Simulation summary

According to DFT (PBE), HfNiSi₂ (space group Pmn2₁, orthorhombic) (uniaxially strained by +1.5% along [100]) has a computed band gap of 0.00 eV.
At the HSE06 hybrid DFT level, a 2D slab of BiSbSeTe₂ shows a computed band gap of 1.10 eV.
At the HSE06@PBE level, Al₃Ga₃In₂N₈ (space group Pm, monoclinic) (Pm-ordered, unlike-pair fraction 60%) shows a computed band gap of 2.23 eV.
According to r2SCAN meta-GGA, Ge2Si (space group Imma) (+1.5% shear strain between [001] and [100]) has a computed band gap of 0.58 eV.
According to DFT (PBE), BaHf₂O₆Sr (space group Fm-3m, cubic) (+1.5% isotropic strain within the (001) plane) has a computed band gap of 3.57 eV.
According to DFT (PBE), SSb₂Sc₂SeTe₄ (space group Imm2, orthorhombic) (with the lattice vectors of Ga₂Sb₂SeSTe₄) has a computed band gap of 0.00 eV.
According to r2SCAN meta-GGA, BrCsGeI₂ (space group Pmmm, orthorhombic) (at p = 2 GPa) has a computed band gap of 1.59 eV.
According to GW (G0W0@PBEsol), strontium hydride (space group Fm-3m, cubic) has a computed band gap of 2.68 eV.